Simulation summary

compound  case  functional  remark  Mo 3d5/2 core-level binding energy relative to EF (calibrated against one experimental peak) [eV]  Mo 3d5/2 relative binding energy (substrate line set to zero) [eV]  Mo 3d5/2 BE shift from the substrate line (initial-state part only) [eV]  Mo 3d5/2 final-state shift vs. the substrate line [eV]
pristine Mo(110)  Mo atom (bonded to 6 C, and to Mo of the surface) of intact adsorbed Mo(CO)6, θ = 0.89 nm⁻²  r²SCAN ΔSCF on r²SCAN+rVV10 geometries  its lab check passed, but had no case like this; partly dissociated, with a bond stretched by over 18%; less sure for a transition metal in a compound  228.05  0.16  -0.19  0.35